[r2SCAN, from the optical spectrum] NaCuSb (F-43m): plasma energy of the free electrons = 5.50 eV
[r2SCAN+rVV10] CsNaO (#62): formation energy = -1.2 eV/atom